Simulation summary

When unstrained RbVBr3 (P63/mmc) is measured, the ordered moment is 1.53 μB (for V, neutron diffraction). RbVBr3 (No. 194) (under uniaxial strain of +1.5% in the [1-100] direction, other dimensions fixed) was studied in LDA, where its largest spin moment on one atom equals 3.105 μB. Within r2SCAN+D3(BJ), PNO2F6 (No. 12) (biaxial ε∥ = -1%, (001) plane) is found to have a lattice constant a of 8.477 Å, a lattice constant b of 5.476 Å, a lattice constant c of 4.826 Å, a density of 2.832 g/cm³, a mean distance to the nearest neighbour of 1.472 Å and a shortest distance from F to its first shell of neighbours of 1.612 Å. Within HISS, TaIrCo4 (F-43m) (+1.5% biaxial strain in the (001) plane, other dimensions held) is found to have a magnetic moment of 1.26 μB per atom. Within MS-PBEl, Ru3Pt (No. 44) is found to have a density of states within about 0.2 eV of the Fermi level of 1.039 states/eV per atom and a mean Fermi velocity of 3.954 10⁵ m/s. Within LDA, HfSe (Cmcm) is found to have a calculated band gap of 0.00 eV. Within r2SCAN, BaZnPb2 (No. 139) (+1% uniaxial strain parallel to [110]) is found to have a mean transverse strain of -0.306 %. WRu (No. 221) was studied in SCAN, where its magnetic moment equals 0.43 μB per atom. Tl2HfCl4Br2 (No. 12) was studied in HSE06 (remark: doubtful: two programs disagree under PBEsol), where its electron effective mass equals 1.61 electron masses. Within HSE06, MoCo4Al5 (No. 123) (biaxial ε∥ = +2.4%, (001) plane) is found to have a density of states within about 0.2 eV of the Fermi level of 0.310 states/eV per atom and a mean in-plane stress, positive in tension of 9.029 GPa. Zn3STe2 (P3m1) was studied in PBEsol (remark: doubtful: the gap is so narrow that the bands may be inverted), where its hole mass (harmonic mean over directions) equals 0.222 m_e. Within HSE06, CuWSe4 (No. 13) is found to have a calculated band gap of 0.00 eV. As measured, TaS2 (phase not stated) has a formation enthalpy of -84.6 kcal/mol, or -1.22 eV/atom (298 K). Within SevenNet-l3i5 (machine-learned potential), 6R-tantalum disulfide (No. 160) (remark: doubtful: it includes the strain energy of another functional's geometry) is found to have a formation energy of -1.04 eV per atom. Fe6BGe2 (No. 189) was studied in HSE06 (remark: doubtful), where its volume equals 12.0 Å³ per atom. Within PBEsol, lanthanum diselenide (LaSe2) (No. 28) is found to have a formation energy of -1.79 eV per atom. Within PBEsol, germanium dioxide (GeO2) (No. 14) is found to have a lowest optical phonon at the zone centre (negative if imaginary) of 18.91 cm⁻¹. Within r2SCAN, In2B3N5 (No. 119) is found to have an electron effective mass of 0.23 electron masses. Within rev-vdW-DF2, V5MoRu4 (P4/mmm) is found to have a formation energy of -0.22 eV per atom. Within r2SCAN, Mg2LaZnSb3 (No. 194) is found to have a hole mass (harmonic mean over directions) of 0.156 m_e. Within PBEsol, TiW2Al5 (No. 123) is found to have a reflectance at 589 nm of 57.01 %, a refractive index at 589 nm of 4.327, an extinction coefficient at 589 nm of 3.447, a refractive index at 193 nm of 1.967 and an extinction coefficient at 193 nm of 3.028. Within PBEsol+D3, bismuth oxyfluoride (BiOF) (No. 166) ([1-100], [0001] shear strain component = +4.5%) is found to have a hole mass (harmonic mean over directions) of 1.532 m_e, an energy relative to the unstrained cell of 4.018 meV/atom and a shear stress of 1.883 GPa. Within HSE06+D3(BJ), C7H13Cl2N (No. 19) is found to have a calculated band gap of 6.42 eV. Within DD-r2SCANH, C4HN5 (No. 14) (biaxial ε∥ = +0.8%, (010) plane) is found to have a calculated band gap of 6.95 eV. Pb4MnSe4Te (No. 82) was studied in HSE06, where its calculated band gap equals 1.04 eV. Cs3Na6SbAs2O12 (I222) was studied in SevenNet-0 (machine-learned potential) (remark: without LO-TO splitting), where its highest zone-center phonon equals 757 cm⁻¹.